Computed values

crystal & space group & case & functional & result \\
\hline
Bi2NiRhO6 & P21/c & - & DFT-HSE06 & largest magnitude of the magnetisation integrated over one Ni-centred atomic sphere 1.68 μB; largest magnitude of the magnetisation integrated over one Rh-centred atomic sphere 0.41 μB \\
orthorhombic Y$_2$BeO$_4$ & Pnma, no. 62 & - & DFT-r2SCAN & mean Bader atomic volume of yttrium 12.5 Å3; mean Bader atomic volume of beryllium 1.6 Å3; mean Bader atomic volume of oxygen 16.1 Å3 \\
rhombohedral Sc$_8$PSe$_3$S$_4$ & R$\bar{3}$m, no. 166 & - & DFT-r2SCAN & mean Bader atomic volume of scandium 11.0 Å3; mean Bader atomic volume of phosphorus 27.1 Å3; mean Bader atomic volume of selenium 28.4 Å3; mean Bader atomic volume of sulfur 25.3 Å3 \\
hexagonal Ca$_5$InAl$_5$ & P$\bar{6}$m2, no. 187 & - & DFT-r2SCAN & calcium 3d density of states at the Fermi energy per eV per calcium atom 0.36; indium 5s density of states at the Fermi energy per eV per indium atom 0.014; indium 5p density of states at the Fermi energy per eV per indium atom 0.94; aluminum 3p density of states at the Fermi energy per eV per aluminum atom 0.30 \\
Sc6MgPd5 & Immm & - & DFT-r2SCAN & wavelength of the reflectance dip 420 nm; reflectance at the dip 29 % \\
hexagonal Sc$_3$CuAl$_3$Sn$_2$ & P$\bar{6}$2m, no. 189 & - & DFT-r2SCAN & G 50.6 GPa; elastic modulus (E) 127 GPa; Poisson's coefficient ν 0.26; crystal density 4.93 g/cm3; bulk modulus 86.5 GPa; A^U 0.20 \\
triclinic C$_{27}$H$_{27}$NO$_4$ & P1, no. 1 & - & r2SCAN+rVV10 & effective mass of electrons 6.40 m_e \\
rhombohedral Y$_4$Sc$_3$ & R$\bar{3}$, no. 148 & - & DFT-r2SCAN & V$_{zz}$ at the Sc nucleus 0.60 ×10²¹ V/m²; quadrupole asymmetry parameter for scandium 0.21; abs(C$_Q$) for Sc 3.19 MHz; highest ν$_{NQR}$(Sc) 0.681 MHz \\
orthorhombic RhPt$_2$Zn$_8$ & Immm, no. 71 & - & DFT-r2SCAN & real part of the dielectric function at 633 nm -4.4; imaginary relative permittivity (2nk) at 633 nm 16 \\
rhombohedral MnTi(SO$_4$)$_3$ & R3c, no. 161 & - & r2SCAN+U shifted to the HSE06 gap & RI (long-wavelength limit) 1.75; ε$_∞$ 3.06; n(589 nm) 1.82; zero-frequency electronic birefringence Δn(0) 0.018; Δn at 589 nm 0.028; Abbe value 10 \\
rubidium protactinium uranium sulfide (Rb3Pa3US8) & R-3m, No. 166 & - & r2SCAN+rVV10 & Pa spin moment magnitude (with SOC) 1.03 μB; U spin moment magnitude (with SOC) 2.32 μB; total spin moment M$_{spin}$ with spin–orbit coupling (SOC) 7.67 μB per formula unit \\
trigonal MnPdTeO$_6$ & P$\bar{3}$1c, no. 163 & - & r2SCAN+U shifted to the HSE06 gap & ordinary refractive index at 589 nm 2.89; n$_c$(589 nm) 2.58 \\
Sr2CmNbO6 & P21/c & - & DFT-r2SCAN & Nb–O nearest-neighbor distance 2.00 Å; closest curium–oxygen separation 2.32 Å; Sr–O nearest-neighbor distance 2.50 Å \\
monoclinic SbPO$_2$Cl$_6$ & P2$_1$/c, no. 14 & 121Sb Mössbauer spectrum & r2SCAN+rVV10 & isomer shift at Sb nuclei (InSb standard) 5.58 mm/s; Sb quadrupole coupling constant 5.22 mm/s; V$_{zz}$ at the Sb nucleus -11.9 ×10²¹ V/m²; quadrupole asymmetry parameter for antimony 0.42 \\
triclinic C$_{10}$H$_{20}$CuN$_2$O$_4$ & P1, no. 1 & - & r2SCAN+rVV10 & effective density of states in the valence band at 300 K 3.2e+20 per cm³; spacing between the uppermost valence band and the next one of like spin 0.97 eV; energy separation between the spin-up and spin-down valence-band maxima 0.63 eV \\
tetragonal LiLa$_2$Pt$_4$Ge$_3$ & P$\bar{4}$m2, no. 115 & - & DFT-r2SCAN & formation energy per atom -1.03 eV atom⁻¹ \\
monoclinic ScZrPd$_3$ & C2/m, no. 12 & - & DFT-r2SCAN & mean Bader atomic volume of scandium 10.7 Å3; mean Bader atomic volume of zirconium 13.8 Å3; mean Bader atomic volume of palladium 20.7 Å3 \\
monoclinic BaMg$_9$Ag$_3$ & C2/m, no. 12 & - & DFT-r2SCAN & ⟨q$_{Bader}$⟩(Ba) 0.99 e; ⟨q$_{Bader}$⟩(Mg) 0.82 e; ⟨q$_{Bader}$⟩(Ag) -2.78 e \\
NiAl4 & C2/c & - & DFT-r2SCAN & 3d-projected electron count per Ni site in the occupied bands 8.9; nickel 3d band centre (filled states only, Fermi level at zero) -3.04 eV; 3p-projected electron count per Al site in the occupied bands 2.2; aluminum 3p band centre (filled states only, Fermi level at zero) -4.53 eV \\
monoclinic Sr$_2$Cu(BO$_3$)$_2$ & C2/m, no. 12 & - & DFT-r2SCAN & bulk/shear modulus ratio 2.47; longitudinal sound velocity 5.21 km/s; transverse elastic wave velocity v$_t$ 2.67 km/s; Debye velocity 2.99 km/s; Debye temp. 390 K; minimum lattice thermal conductivity κ$_{min}$ 1.1 W m-1 K-1 \\
Fe3Sn2S2 & R-3m & - & r2SCAN+SOC & spin magnetization μ₀M 0.71 T \\
monoclinic Pd$_5$Te$_6$ & C2/m, no. 12 & - & DFT-r2SCAN & V/N 23.8 Å³ per atom \\
C12H8Br2N4Ni & Pnnm & - & r2SCAN+rVV10 shifted to the HSE06 gap & RI (long-wavelength limit) 1.82; ε$_∞$ 3.33; n(589 nm) 1.89; zero-frequency electronic birefringence Δn(0) 0.341; Δn at 589 nm 0.385; Abbe value 16 \\
monoclinic Ca$_2$ScHfSb$_4$ & P2/m, no. 10 & - & r2SCAN+rVV10 & antimony 5p band centre (filled states only, Fermi level at zero) -1.83 eV \\
TaCo4Pd & F-43m & - & DFT-r2SCAN & bare intraband plasma frequency ħω_p 3.69 eV; lowest volume plasmon energy E$_p$ 9.64 eV; plasmonic figure of merit −ε′/ε″ at 633 nm 0.22; solar absorptance of an opaque sample 38 %; luminous transmittance of a 10 nm thick film 20 %; avg. Im ε$_{inter}$ for λ from 800 to 2500 nm 54 \\
orthorhombic Ca$_2$Pd$_3$In$_5$ & Cmc2$_1$, no. 36 & - & DFT-r2SCAN & formation energy per atom -0.65 eV atom⁻¹ \\
tetragonal Rh$_4$AuIn$_5$ & P4/mmm, no. 123 & - & DFT-HSE06 & calculated VBM–CBM gap 0.00 eV \\
orthorhombic TiRhAu & Imm2, no. 44 & - & DFT-r2SCAN & free-carrier plasma frequency 3.69 eV; r.m.s. Fermi speed 4.24 ×10⁵ m/s; λ × ρ$_0$ 16.7 ×10⁻¹⁶ Ω m²; min. plasma freq. 2.97 eV; highest plasma frequency ω$_p$ in any direction 4.71 eV; product of resistivity and electron mean free path along the most favourable axis 10.6 ×10⁻¹⁶ Ω m² \\
monoclinic Na$_2$Pb$_3$ThSe$_6$ & C2/m, no. 12 & - & r2SCAN+rVV10 & electron effective mass at 5° from the a axis 0.24 m_e; electron effective mass along b 0.27 m_e; electron effective mass along a direction 5° from the reciprocal axis c* 0.75 m_e \\
rhombohedral gadolinium(II) iodide & R3m, no. 160 & - & DFT-HSE06 & calculated VBM–CBM gap 0.79 eV \\
monoclinic PdGaTeO$_6$ & C2/c, no. 15 & - & DFT-r2SCAN & formation energy per atom -1.10 eV atom⁻¹ \\
SrLaMgRuO6 & Pc & ruthenium-99 Mössbauer spectra & DFT-r2SCAN & Ru isomer shift δ (vs. Ru metal) 0.08 mm/s; Ru quadrupole coupling constant -0.04 mm/s; V$_{zz}$ at the Ru nucleus -0.51 ×10²¹ V/m²; quadrupole asymmetry parameter for ruthenium 0.56 \\